Simulation summary

C₁₅H₁₇N₃O₄S [P2₁]
functional: r²SCAN+rVV10
heat of formation: -0.15 eV per atom